First-principles data

We ran DFT-PBEsol on an As atom occupying a S lattice site (4-fold site) in a sheet of SrBiS2F (12.5% As) (remark: doubtful) and found that its WF is 5.32 eV. In the lab, Cu (Fm-3m) shows a mean surface energy of 1.65 J/m² (solid-vapour). When a (0 0 1)-oriented surface of copper (Cu) (8.9 Å film) is calculated with DFT-PBE (remark: doubtful: it includes the strain energy of another functional's geometry), the γ_surf is 1.48 J/m2. We ran DFT-PBE on a (0001)-oriented surface of hexagonal lutetium (Lu) (P63/mmc, hexagonal) (10.9 Å film) and found that its D(E) averaged from about 0.2 eV below to about 0.2 eV above E_F is 2.338 states/eV per atom. We ran revPBE on a P atom occupying an O lattice site (next to 1 W) in α-tungsten trioxide (P4/nmm, tetragonal) (under -0.8% of biaxial strain in the (001) plane, 1 in 24) (remark: doubtful: it relaxed to a cell whose proportions differ from the given one's by over 8%) and found that its total spin magnetic moment of the cell is 1.222 μ_B and its maximum local spin moment is 0.851 μ_B.